Calculated properties

When Al on Hf's site next to interstitial H in HfO2 (space group Pca21) (charge 0, C1 symmetry, local vibrational mode: the 2nd highest of 2, a bend or wag of H across its bond to O) is calculated with r²SCAN, the H→D isotope shift of the defect's harmonic vibrational frequency is -292.0 cm-1, the harmonic isotopic frequency ratio ω_H/ωD (D substituted for the H atom of the defect) is 1.359 and the ¹⁶O → ¹⁸O isotope shift of the harmonic frequency for an O atom 0.98 Å from the defect H atom is -2.1 cm-1. When the boron-magnesium pair (BAl–MgAl) in AlN (charge +1, Cs symmetry, local vibrational mode: the 2nd highest of 2) is calculated with r²SCAN (remark: may lie within the host's longitudinal optical band), the change in harmonic wavenumber when the defect's boron-11 atom is replaced by boron-10 is 25.8 cm-1. When the hydrogen-hydrogen pair (H_i–H_i) in HfZrO4 (space group Pc) (polar orthorhombic phase, Hf and Zr in alternate (001) planes, charge -2, C1 symmetry, local vibrational mode: the 4th highest of 6) is calculated with r²SCAN, the change in harmonic vibrational wavenumber upon substituting deuterium for both hydrogen atoms in the defect is -349.5 cm-1 and the harmonic H/D frequency ratio with both H atoms of the defect replaced by D is 1.379. We ran r²SCAN on the magnesium-silicon pair (MgGa–SiGa) in monoclinic Ga2O3 (charge 0, at a 6-fold site of Ga and a 4-fold site of Ga, C1 symmetry, local vibrational mode: the 3rd highest of 4, mainly a stretch of O-Si) (remark: its lab check passed, but had no case like this) and found that its ²⁸Si→³⁰Si isotope shift of the harmonic frequency for the defect's Si atom is -7.7 cm-1 and its ¹⁶O → ¹⁸O isotope shift of the harmonic frequency for an O atom 1.65 Å from the defect Si atom is -18.2 cm-1. We ran r²SCAN on the vacancy-hydrogen pair (V_O–H_i) in α-quartz GeO2 (charge -1, C2 symmetry, local vibrational mode: the highest of 4, mainly a stretch of O-H) (remark: the structure may be metastable in r2SCAN) and found that its H→D isotope shift of the defect's harmonic vibrational frequency is -1004.3 cm-1, its harmonic isotopic frequency ratio ω_H/ωD (D substituted for the H atom of the defect) is 1.375 and its ¹⁶O → ¹⁸O isotope shift of the harmonic frequency for an O atom 0.97 Å from the defect H atom is -11.6 cm-1. When the boron-hydrogen pair (B_In–H_i) in InP (charge -1, C3v symmetry, local vibrational mode: the 3rd highest of 7 found about its light atoms, 2-fold degenerate) is calculated with r²SCAN (remark: the defect has a further local mode, which wasn't calculated), the change in harmonic wavenumber when the defect's boron-11 atom is replaced by boron-10 is 21.0 cm-1. When the tin-carbon pair (Sn_C–C_i) in diamond (C) (charge -1, Cs symmetry, local vibrational mode: the 2nd highest of 5 found about its light atoms) is calculated with r²SCAN (remark: the defect has a further local mode, which wasn't calculated), the harmonic isotope shift ν(¹³C) − ν(¹²C) for substitution of the defect C atom is -33.6 cm-1. We ran r²SCAN on the aluminum-nitrogen pair (AlLa–NO) in A-type La2O3 (charge +2, at a 4-fold site of O, C1 symmetry, local vibrational mode: the 3rd highest of 5, mainly a stretch of O-Al) (remark: its lab check passed, but had no case like this) and found that its ¹⁶O → ¹⁸O isotope shift of the harmonic frequency for an O atom 1.79 Å from the defect Al atom is -17.6 cm-1. When the carbon-magnesium pair (CO–MgZr) in monoclinic ZrO2 (charge 0, at a 3-fold site of O, C1 symmetry, local vibrational mode: the only one, mainly a stretch of O-C) is calculated with r²SCAN (remark: its lab check passed, but had no case like this), the harmonic isotope shift ν(¹³C) − ν(¹²C) for substitution of the defect C atom is -28.9 cm-1 and the ¹⁶O → ¹⁸O isotope shift of the harmonic frequency for an O atom 1.32 Å from the defect C atom is -27.2 cm-1. We ran r²SCAN on the silicon-vacancy pair (SiZn–VZn) in ZnO (charge 0, C1 symmetry, local vibrational mode: the 4th highest of 5 found about its light atoms, mostly of atoms other than the defect's Si) (remark: its lab check passed, but had no case like this; further local modes may be missing) and found that its ²⁸Si→³⁰Si isotope shift of the harmonic frequency for the defect's Si atom is -1.4 cm-1. When a magnesium atom occupying an indium lattice site (MgIn) in cubic In2O3 (charge -1, S6 symmetry, local vibrational mode: the only one, in a phonon gap) is calculated with r²SCAN (remark: its lab check passed, but had no case like this; may lie within the host's longitudinal optical band), the harmonic wavenumber shift Δν̃ of the ²⁶Mg-labelled defect relative to the ²⁴Mg defect is -3.5 cm-1. When the fluorine-nitrogen pair (FS–NS) in 2H-MoS2 (space group P63/mmc) (2H polytype, at the measured lattice, charge -1, Cs symmetry, local vibrational mode: the highest of 5) is calculated with r²SCAN, the Δω_harm (¹⁴N → ¹⁵N at the defect N) is -18.5 cm-1.